First-principles data

We ran r2SCAN+rVV10 on an Ar interstitial defect in α-MoO3 [Pnma, orthorhombic] and found that its distance from the Ar atom to its nearest neighbour, O (charge +2) is 2.39 Å and its distance from the Ar atom to its nearest neighbour, O (charge 0) is 2.56 Å.